DFT results

formula & symmetry & system & theory & remark & result \\
\hline
ScPdB & Pmmm & - & r2SCAN & - & energy of formation -0.8 eV/atom \\
Ti3Mn2Si3 & P63/mcm & double counting: fixed, bands: pbesol, kelvin: 600 & PBEsol+DMFT at 600 K with a fixed double counting, paramagnetic & - & paramagnet's gap by DMFT 0.0 eV; mass enhancement by DMFT 2.27; electronic heat capacity coefficient γ by DMFT, per formula unit 61.6 mJ/(mol K²); lasting local moment by DMFT 1.30 μB; instantaneous local moment by DMFT 2.29 μB \\
BiFe$_3$O$_6$ & Pc & - & r2SCAN+U+rVV10 & - & largest atomic moment 3.91 μB; lead of parallel spins over the best other order -221 meV per magnetic atom \\
Li$_5$AsO & Pnma & - & r2SCAN+rVV10 & - & net moment 0.0 μB/atom \\
LuNbO$_3$ & Pbcm & - & r2SCAN+rVV10 & - & volume 12 Å³/atom \\
BiMoO4 & P21/c & - & r2SCAN+rVV10 & - & energy of formation -1.8 eV/atom \\
NiN$_2$O$_2$F$_4$ & Pnnm & - & r2SCAN+rVV10 & - & density 3.16 g/cm³; energy above competing phases 25 meV/atom; cohesive energy 3.74 eV/atom \\
LaNi$_2$Rh$_5$B$_2$ & Cmmm & double counting: fixed, bands: r2scan, kelvin: 600 & r2SCAN+DMFT at 600 K with a fixed double counting & - & magnetic ions' share of the states at the poorer edge of the gap by DMFT, taken as 0 if there is no gap or a wide band sets it 0.00 % \\
trigonal Nb2MnH2 & P-3 & - & r2SCAN+rVV10 & - & net moment 0.3 μB/atom \\
Nb$_3$In$_6$Si & P4bm & - & r2SCAN & - & energy of formation -0.1 eV/atom \\
FrK$_2$As & Fm$\bar{3}$m & - & r2SCAN & - & volume 37 Å³/atom \\
YbFeSiO$_5$ & P$\bar{1}$ & - & r2SCAN & the magnetic order is undecided & net moment 0.1 μB/atom \\